trigonal Ba4Ta2O9 (P-3c1); r2SCAN; B/G ratio: 3.15; longitudinal wave velocity: 4.20 km s⁻¹; transverse wave speed c_T: 1.98 km s⁻¹; mean acoustic wave velocity: 2.23 km s⁻¹; characteristic Debye temperature Θ: 257 K; minimum phonon thermal conductivity: 0.68 W m-1 K-1
triclinic C6H5O7PSSn2 (P-1); r2SCAN+rVV10; G: 9.5 GPa; E: 25.2 GPa; negative ratio of transverse to axial strain: 0.32; density: 2.97 g/cm^3; inverse volume compressibility: 15.0 GPa; elastic anisotropy index Aᵁ: 10
TlMoCl6 (R-3m); r2SCAN+U+rVV10; VB effective density of states at 300 K: 4.2e+19 cm⁻³; splitting between the top valence band and the next same-spin band: 0.51 eV; energy distance to the opposite-spin VBM: 0.44 eV
Li2YAcTe4 (P2/m); r2SCAN+rVV10 shifted to the HSE06 gap; long-wavelength refractive index: 2.69; clamped-ion dielectric permittivity ε(∞): 7.21; refractive index at 589 nm: 3.04; optical birefringence (λ → ∞): 0.084; optical anisotropy Δn (589 nm): 0.146; absorption threshold for vertical transitions at α = 1 μm⁻¹: 2.57 eV
monoclinic Mn2Ta2O7 (C2/m); r2SCAN+U; largest local spin moment inside an integration sphere: 4.18 μ_B
tetragonal MgMoRh6 (P4/mmm); r2SCAN; interband part of Im ε(ω) at a photon energy of 3 eV: 21; interband part of Im ε(ω) at a photon energy of 5 eV: 6.1
ScVNi2Sn2 (Pmn21); r2SCAN; average volume per atom: 18 Å³ per atom
orthorhombic Ba3Zn9In2 (Immm); r2SCAN; spectral width of the indefinite-permittivity range: 0.00 eV; interband ε_2 averaged over 800–2500 nm: 49
orthorhombic SrMgNi (Immm); r2SCAN; unscreened free-carrier plasma energy ħω_p: 3.57 eV; minimum Drude plasma frequency over polarization directions: 2.97 eV; energy of the lowest plasmon mode: 6.44 eV; Q_LSP (−ε′/ε″) at 633 nm: 0.51; solar absorptance α_s (opaque): 38 %; visible transmittance T_vis at a film thickness of 10 nm: 32 %
rhombohedral ZnTe6O13 (R-3); r2SCAN; ab-plane hole mass: 3.6 m₀; c-axis hole effective mass: 9.9 m₀
cubic SrCaSn4 (F-43m); r2SCAN; G: 24.1 GPa; E: 60.8 GPa; negative ratio of transverse to axial strain: 0.26; density: 5.65 g/cm^3; inverse volume compressibility: 42.5 GPa; elastic anisotropy index Aᵁ: 0.09
tetragonal LaCu2PuO2Te2 (P4mm); HSE06; calculated bandgap energy: 1.9 eV